DFT results

We ran r2SCAN with HSE06's shift on glassy Ga₀.₂₅Ge₀.₂₅Se₀.₅ (remark: a learned potential made the glass; this method failed a lab check: Tauc gap, between like materials) and found that its calculated Eg (Tauc) is 1.07 eV. We ran r2SCAN with HSE06's shift on glassy Ta₀.₈₄La₀.₁₆O₂.₃₄ (remark: a learned potential made the glass) and found that its calculated Eg (Tauc) is 4.81 eV and its RI at 633 nm is 2.069. We ran r2SCAN+rVV10 on glassy Zr₀.₉₂La₀.₀₈OxNy (N/(N+O) = 0.12) (remark: a learned potential made the glass) and found that its material density is 5.645 g/cc, its Young's modulus of elasticity is 140 GPa, its average number of nearest neighbors per cation is 6.46, its average bond length is 2.175 Å and its ΔEf is -3.42 eV/atom. When glassy As₈Ge₁₄Te₇₈ is calculated with r2SCAN+rVV10 (remark: a learned potential made the glass), the material density is 5.441 g/cc, the Young's modulus of elasticity is 18.0 GPa, the average CN is 2.49, the average bond length is 2.722 Å and the ΔEf is 0.0938 eV/atom. When glassy SiO₂-B₂O₃-SrO-TiO₂ (16.8 mol% SrO, 11.7 mol% B₂O₃ and 11.2 mol% TiO₂, balance SiO₂) is calculated with r2SCAN with HSE06's shift (remark: a learned potential made the glass), the calculated Eg (Tauc) is 4.62 eV and the RI at 633 nm is 1.595. We ran r2SCAN on melt-quenched amorphous Co₄₆Fe₁₀Ni₃₃P₁₁ (remark: a learned potential made the glass) and found that its material density is 8.356 g/cc, its average CN is 12.3, its average bond length is 2.492 Å and its ΔEf is -0.0451 eV/atom. When glassy MgO-SiO₂-Sc₂O₃ (41.3 mol% SiO₂ and 8.7 mol% Sc₂O₃, balance MgO) is calculated with a learned potential, the mass density ρm is 2.902 g/cc, the atomic number density ρ0 is 82.06 atoms/nm³ and the coordination number averaged over all cations is 4.707. We ran r2SCAN with HSE06's shift on glassy Ge₁₉S₇₁Te₁₀ (remark: a learned potential made the glass; this method failed a lab check: Tauc gap, between like materials) and found that its calculated Eg (Tauc) is 1.98 eV. We ran r2SCAN with HSE06's shift on glassy Si₀.₇₄Al₀.₁₆B₀.₁OxNy (N/(N+O) = 0.28) (remark: a learned potential made the glass) and found that its calculated Eg (Tauc) is 5.34 eV and its RI at 633 nm is 1.642. When glassy In₂O₃-MgO-Ga₂O₃-ZnO (32.8 mol% MgO, 12.5 mol% Ga₂O₃ and 10.9 mol% ZnO, balance In₂O₃) is calculated with r2SCAN with HSE06's shift (remark: a learned potential made the glass), the RI at 633 nm is 2.018. When amorphous Ge18Sb5Te50Se27 is calculated with r2SCAN with HSE06's shift (remark: a learned potential made the glass; this method failed a lab check: Tauc gap, between like materials), the calculated Eg (Tauc) is 0.916 eV. We ran r2SCAN with HSE06's shift on glassy Si₃₂Te₆₈ (remark: a learned potential made the glass; this method failed a lab check: Tauc gap, between like materials) and found that its calculated Eg (Tauc) is 1.19 eV. We ran r2SCAN+rVV10 on amorphous Al41Hf22Zr21Si16 oxide (remark: a learned potential made the glass) and found that its material density is 5.137 g/cc, its Young's modulus of elasticity is 133 GPa, its average number of nearest neighbors per cation is 5.28, its average bond length is 1.949 Å and its ΔEf is -3.37 eV/atom. When glassy Hf₀.₈₇Mg₀.₁₃OxNy (N/(N+O) = 0.26) is calculated with r2SCAN+rVV10 (remark: a learned potential made the glass), the material density is 9.212 g/cc, the Young's modulus of elasticity is 156 GPa, the average number of nearest neighbors per cation is 5.89, the average bond length is 2.114 Å and the ΔEf is -3.10 eV/atom. We ran r2SCAN+rVV10 on glassy Ge₄₅Sb₈Se₂₈Te₁₉ (remark: a learned potential made the glass) and found that its material density is 5.173 g/cc, its Young's modulus of elasticity is 29.6 GPa, its average CN is 3.01, its average bond length is 2.588 Å and its ΔEf is -0.0326 eV/atom. When glassy HfO₂-SiO₂-TiO₂-BaO (21 mol% SiO₂, 10 mol% TiO₂ and 9 mol% BaO, balance HfO₂) is calculated with r2SCAN with HSE06's shift (remark: a learned potential made the glass), the calculated Eg (Tauc) is 4.35 eV and the RI at 633 nm is 1.935. We ran r2SCAN with HSE06's shift on glassy Si₀.₆₁Y₀.₃₉OxNy (N/(N+O) = 0.14) (remark: a learned potential made the glass) and found that its calculated Eg (Tauc) is 5.50 eV and its RI at 633 nm is 1.794. We ran r2SCAN on melt-quenched amorphous B₁₃Ni₆₂P₂₅ (remark: a learned potential made the glass) and found that its material density is 7.026 g/cc, its average CN is 10.2, its average bond length is 2.371 Å and its ΔEf is -0.315 eV/atom. When amorphous Sb58Te42 is calculated with r2SCAN+rVV10 (remark: a learned potential made the glass), the material density is 6.025 g/cc, the Young's modulus of elasticity is 25.1 GPa, the average CN is 2.79, the average bond length is 2.910 Å and the ΔEf is 0.0462 eV/atom. When glassy Ga₂O₃-In₂O₃-HfO₂ (31 mol% Ga₂O₃ and 24 mol% In₂O₃, balance HfO₂) is calculated with r2SCAN+rVV10 (remark: a learned potential made the glass), the material density is 7.038 g/cc, the Young's modulus of elasticity is 117 GPa, the average number of nearest neighbors per cation is 5.39, the average bond length is 2.046 Å and the ΔEf is -2.48 eV/atom. When glassy Zr₀.₈₁Y₀.₁₉O₁.₉₀₅ is calculated with r2SCAN with HSE06's shift (remark: a learned potential made the glass), the calculated Eg (Tauc) is 5.16 eV and the RI at 633 nm is 2.147. When glassy HfO₂-ZrO₂-La₂O₃-Nb₂O₅ (36.2 mol% ZrO₂, 13.1 mol% La₂O₃ and 11.9 mol% Nb₂O₅, balance HfO₂) is calculated with r2SCAN with HSE06's shift (remark: a learned potential made the glass), the calculated Eg (Tauc) is 4.61 eV and the RI at 633 nm is 2.115. When melt-quenched amorphous B₁₅Co₃₂Fe₄₆Zr₇ is calculated with r2SCAN (remark: a learned potential made the glass), the material density is 7.702 g/cc, the average CN is 12.3, the average bond length is 2.535 Å and the ΔEf is -0.0161 eV/atom. When glassy Sc₂O₃-HfO₂-La₂O₃ (28.6 mol% Sc₂O₃ and 21.8 mol% La₂O₃, balance HfO₂) is calculated with r2SCAN with HSE06's shift (remark: a learned potential made the glass), the calculated Eg (Tauc) is 5.31 eV and the RI at 633 nm is 2.087.